Calculations on rhombohedral CCuNSe [R3m] (at the lattice parameters of CuCNS) with WC yield a calculated lowest direct band-gap energy E_dir of 2.732 eV.